We ran LAK on the La_Ti substitution in the TiN(001)/amorphous HfO<sub>2</sub>/TiN(001) sandwich (0.7 Å from the electrode's outer plane at interface 1, at a site bonded to 5 N + 1 O, 8.6×10¹³ per cm²) (remark: one site in one model; not checked against measurements) and found that its defect formation energy with E<sub>F</sub> fixed at the electrode's Fermi level and bulk dhcp La and hcp Ti as reservoirs is 2.27 eV.